Q: What does BEEF-vdW give for S-site Si (Si_S) in zincblende zinc sulphide (sublattice concentration 1/16)?
A: The total magnetic moment per cell is 1.997 μB and the largest atomic spin magnetic moment is 0.364 μB.

Q: What does BEEF-vdW give for Fe-site Ir (Ir_Fe) in MnFe2Al (No. 139) (sublattice concentration 1/16) (remark: doubtful)?
A: The total magnetic moment per cell is 0.001 μB and the largest atomic spin magnetic moment is 2.298 μB.

Task: estimate the PBEsol result for a neutral vacancy on the Br sublattice (V_Br) in hexagonal lanthanum bromide (No. 176) (24 atoms per supercell).
Answer: total magnetic moment per cell 1 μB and largest atomic spin magnetic moment 0.138 μB

Task: estimate the PBEsol result for Ga substituting for Pd (site 2 of 2) in Ba2CaPd3O6 (Fmmm) (1 in 6).
Answer: total magnetic moment per cell 1 μB and largest atomic spin magnetic moment 0.567 μB

Q: What does rev-vdW-DF2 give for Tl-site Pb (Pb_Tl) (6-fold site) in thallium molybdate (Tl2MoO4) (No. 5) (sublattice concentration 1/8)?
A: The total magnetic moment per cell is 0.998 μB and the largest atomic spin magnetic moment is 0.171 μB.

Task: estimate the optB86b-vdW result for Se substituting for Cl (site 1 of 2) in Na2CaGeCl6 (R3) (1 in 24).
Answer: total magnetic moment per cell 0.998 μB and largest atomic spin magnetic moment 0.261 μB

Task: estimate the r2SCAN+D3(BJ) result for Hf-site Mo (Mo_Hf) in cotunnite hafnia (sublattice concentration 1/8).
Answer: total magnetic moment per cell 2 μB and largest atomic spin magnetic moment 1.217 μB

Task: estimate the r2SCAN+D3(BJ)-ATM result for Zn-site Mg (Mg_Zn) in TiAu3Zn2 (No. 123) (sublattice concentration 1/8) (remark: doubtful).
Answer: total magnetic moment per cell 3.88 μB

Q: What does PBEsol give for Ga-site Be (Be_Ga) in Ga2S2Te (No. 109) (sublattice concentration 1/16) (remark: doubtful: the moment doesn't fit the electron count, so bands are partly filled on this k-mesh)?
A: The total magnetic moment per cell is 0.500 μB and the largest atomic spin magnetic moment is 0.147 μB.

Q: What does vdW-DF2 give for Pt-site Bi (Bi_Pt) (site 4 of 4) in a sheet of Pt4S3Se5 (12.5% Bi doping) (remark: doubtful)?
A: The total magnetic moment per cell is 0.333 μB and the largest atomic spin magnetic moment is 0.034 μB.

Q: What does PBEsol give for a neutral vacancy on the F sublattice (V_F) (site 1 of 2) in PbGe2F6 (No. 12) (36 atoms per supercell)?
A: The total magnetic moment per cell is 1 μB and the largest atomic spin magnetic moment is 0.087 μB.

Task: estimate the r2SCAN+D3(BJ)-ATM result for Ca-site Na (Na_Ca) in calcium stannate (CaSnO3) (No. 62) (sublattice concentration 1/8).
Answer: total magnetic moment per cell 0.997 μB and largest atomic spin magnetic moment 0.180 μB

Task: estimate the r2SCAN result for neutral Mo on the Hf site (Mo_Hf) in HfMoO4 (No. 141) (24 atoms per supercell).
Answer: total magnetic moment per cell 10 μB and largest atomic spin magnetic moment 1.461 μB

Q: What does PBEsol give for vanadium-site Cr (Cr_V) in MgV2P2O10 (No. 12) (sublattice concentration 1/6)?
A: The total magnetic moment per cell is 7 μB and the largest atomic spin magnetic moment is 1.658 μB.

Q: What does AM05 give for neutral Sb on the In site (Sb_In) in InAl3As2Sb2 (No. 160) (32 atoms per supercell)?
A: The total magnetic moment per cell is 0.062 μB and the largest atomic spin magnetic moment is 0.010 μB.

Q: What does r2SCAN+D3(BJ)+SOC give for Bi-site Mg (Mg_Bi) in demicheleite-(Cl) (bismuth sulfochloride) (25% Mg doping)?
A: The total magnetic moment per cell is 0.999 μB, the largest atomic spin magnetic moment is 0.402 μB and the largest single-atom μ_orb (magnitude) is 0.014 μB.